{"formula": "cubic diamond (C)", "case": "complex formed by sulfur at a substitutional site and aluminum at a substitutional site (SC–AlC), ground-state configuration in each charge state", "xc": "r2SCAN", "lowest principal value of the elastic dipole (positive if it expands the crystal) (charge -1, Fermi level at the valence band top) [eV]": 31.1, "middle principal value of the elastic dipole (positive if it expands the crystal) (charge -1, Fermi level at the valence band top) [eV]": 36.9, "highest principal value of the elastic dipole (positive if it expands the crystal) (charge -1, Fermi level at the valence band top) [eV]": 95.3}
{"formula": "θ-Al2O3", "sg": "C2/m", "case": "Hf on Al's site next to Hf on Al's site, in its lowest form at each charge", "xc": "DD-r2SCAN", "remark": "not checked against measurements", "lowest principal value of the elastic dipole (positive if it expands the crystal) (charge 0) [eV]": 22.5, "middle principal value of the elastic dipole (positive if it expands the crystal) (charge 0) [eV]": 28.8, "highest principal value of the elastic dipole (positive if it expands the crystal) (charge 0) [eV]": 36.8}
{"formula": "wurtzite AlN", "sg": "P63mc", "case": "Hf on Al's site next to Y on Al's site, in its lowest form at each charge", "xc": "DD-r2SCAN", "remark": "not checked against measurements", "lowest principal value of the elastic dipole (positive if it expands the crystal) (charge 0) [eV]": 26.9, "middle principal value of the elastic dipole (positive if it expands the crystal) (charge 0) [eV]": 31.8, "highest principal value of the elastic dipole (positive if it expands the crystal) (charge 0) [eV]": 34.2}
{"formula": "HfSiO4", "sg": "I41/amd", "case": "N on O's site next to Si on Hf's site, in its lowest form at each charge", "xc": "r2SCAN", "remark": "not checked against measurements", "lowest principal value of the elastic dipole (positive if it expands the crystal) (charge +1, Fermi level at the valence band top) [eV]": -20.0, "middle principal value of the elastic dipole (positive if it expands the crystal) (charge +1, Fermi level at the valence band top) [eV]": -15.5, "highest principal value of the elastic dipole (positive if it expands the crystal) (charge +1, Fermi level at the valence band top) [eV]": -0.8}
{"formula": "beta-Si3N4", "case": "complex formed by a magnesium-on-silicon substitution and a boron-on-silicon substitution (MgSi–BSi), ground-state configuration in each charge state", "xc": "DD-r2SCAN", "remark": "the supercell may bias an open shell's anisotropy; not checked against measurements", "lowest principal value of the elastic dipole (positive if it expands the crystal) (charge -2, Fermi level at the valence band top) [eV]": 1.0, "middle principal value of the elastic dipole (positive if it expands the crystal) (charge -2, Fermi level at the valence band top) [eV]": 5.8, "highest principal value of the elastic dipole (positive if it expands the crystal) (charge -2, Fermi level at the valence band top) [eV]": 9.1}
{"formula": "GaAs", "case": "complex formed by a beryllium-on-gallium substitution and an arsenic-on-gallium antisite (BeGa–AsGa), ground-state configuration in each charge state", "xc": "r2SCAN", "lowest principal value of the elastic dipole (positive if it expands the crystal) (charge -1, Fermi level at the valence band top) [eV]": -1.8, "middle principal value of the elastic dipole (positive if it expands the crystal) (charge -1, Fermi level at the valence band top) [eV]": -1.3, "highest principal value of the elastic dipole (positive if it expands the crystal) (charge -1, Fermi level at the valence band top) [eV]": 0.8}
{"formula": "cassiterite (SnO2)", "case": "complex formed by a nitrogen-on-oxygen substitution and an indium-on-tin substitution (NO–InSn), ground-state configuration in each charge state", "xc": "HSE06", "remark": "the supercell may bias an open shell's anisotropy; not checked against measurements", "lowest principal value of the elastic dipole (positive if it expands the crystal) (charge +3, Fermi level at the valence band top) [eV]": 4.6, "middle principal value of the elastic dipole (positive if it expands the crystal) (charge +3, Fermi level at the valence band top) [eV]": 18.6, "highest principal value of the elastic dipole (positive if it expands the crystal) (charge +3, Fermi level at the valence band top) [eV]": 22.6}
{"formula": "4H-SiC", "sg": "P63mc", "case": "O on C's site next to Ti on Si's site, in its lowest form at each charge", "xc": "HSE06", "remark": "the spin is unsure; not checked against measurements", "lowest principal value of the elastic dipole (positive if it expands the crystal) (charge 0) [eV]": 0.4, "middle principal value of the elastic dipole (positive if it expands the crystal) (charge 0) [eV]": 2.0, "highest principal value of the elastic dipole (positive if it expands the crystal) (charge 0) [eV]": 22.9}
{"formula": "beta-Ga2O3", "case": "complex formed by lithium at an interstitial site and a calcium-on-gallium substitution (Li_i–Ca_Ga), ground-state configuration in each charge state", "xc": "HSEsol", "remark": "not checked against measurements", "lowest principal value of the elastic dipole (positive if it expands the crystal) (charge 0) [eV]": 12.6, "middle principal value of the elastic dipole (positive if it expands the crystal) (charge 0) [eV]": 21.8, "highest principal value of the elastic dipole (positive if it expands the crystal) (charge 0) [eV]": 26.4}
{"formula": "monoclinic HfO2", "sg": "P21/c", "case": "Mg on Hf's site next to Ta on Hf's site, in its lowest form at each charge", "xc": "DD-r2SCAN", "remark": "not checked against measurements", "lowest principal value of the elastic dipole (positive if it expands the crystal) (charge -1, Fermi level at the valence band top) [eV]": -9.2, "middle principal value of the elastic dipole (positive if it expands the crystal) (charge -1, Fermi level at the valence band top) [eV]": -4.7, "highest principal value of the elastic dipole (positive if it expands the crystal) (charge -1, Fermi level at the valence band top) [eV]": -1.5}
{"formula": "CuAu-I ordered InGaAs2", "case": "rhenium-on-gallium substitution (ReGa), ordered alloy, lowest-energy configuration for each charge state", "xc": "HSE06", "remark": "not checked against measurements", "lowest principal value of the elastic dipole (positive if it expands the crystal) (charge +1, Fermi level at the valence band top) [eV]": -1.5, "middle principal value of the elastic dipole (positive if it expands the crystal) (charge +1, Fermi level at the valence band top) [eV]": 0.8, "highest principal value of the elastic dipole (positive if it expands the crystal) (charge +1, Fermi level at the valence band top) [eV]": 0.8}
{"formula": "cubic Y2O3", "case": "complex formed by a germanium-on-yttrium substitution and a germanium-on-yttrium substitution (GeY–GeY), ground-state configuration in each charge state", "xc": "DD-r2SCAN", "remark": "not checked against measurements", "lowest principal value of the elastic dipole (positive if it expands the crystal) (charge -2, Fermi level at the valence band top) [eV]": 2.6, "middle principal value of the elastic dipole (positive if it expands the crystal) (charge -2, Fermi level at the valence band top) [eV]": 7.9, "highest principal value of the elastic dipole (positive if it expands the crystal) (charge -2, Fermi level at the valence band top) [eV]": 14.6}
{"formula": "zircon-type ZrSiO4", "case": "complex formed by a phosphorus-on-silicon substitution and an aluminum-on-silicon substitution (PSi–AlSi), ground-state configuration in each charge state", "xc": "HSE06", "remark": "the supercell may bias an open shell's anisotropy; not checked against measurements", "lowest principal value of the elastic dipole (positive if it expands the crystal) (charge +1, Fermi level at the valence band top) [eV]": 1.3, "middle principal value of the elastic dipole (positive if it expands the crystal) (charge +1, Fermi level at the valence band top) [eV]": 6.2, "highest principal value of the elastic dipole (positive if it expands the crystal) (charge +1, Fermi level at the valence band top) [eV]": 8.5}
{"formula": "MgO", "sg": "Fm-3m", "case": "interstitial Pt, in the lowest form on its migration path", "xc": "r2SCAN", "remark": "not checked against measurements", "lowest principal value of the elastic dipole (positive if it expands the crystal) (charge 0) [eV]": 29.2, "middle principal value of the elastic dipole (positive if it expands the crystal) (charge 0) [eV]": 36.2, "highest principal value of the elastic dipole (positive if it expands the crystal) (charge 0) [eV]": 48.2}
{"formula": "CaF2", "sg": "Fm-3m", "case": "interstitial N, in the lowest form on its migration path", "xc": "r2SCAN", "remark": "a rival form or path lies close; the supercell may bias an open shell's anisotropy; not checked against measurements", "lowest principal value of the elastic dipole (positive if it expands the crystal) (charge -1, Fermi level at the valence band top) [eV]": 4.1, "middle principal value of the elastic dipole (positive if it expands the crystal) (charge -1, Fermi level at the valence band top) [eV]": 8.7, "highest principal value of the elastic dipole (positive if it expands the crystal) (charge -1, Fermi level at the valence band top) [eV]": 9.4}
{"formula": "cubic BAs", "case": "tantalum at an interstitial site (Ta_i), ground-state configuration along the migration path", "xc": "HSE06", "remark": "a rival form or path lies close; not checked against measurements", "lowest principal value of the elastic dipole (positive if it expands the crystal) (charge 0) [eV]": 13.2, "middle principal value of the elastic dipole (positive if it expands the crystal) (charge 0) [eV]": 13.2, "highest principal value of the elastic dipole (positive if it expands the crystal) (charge 0) [eV]": 36.3}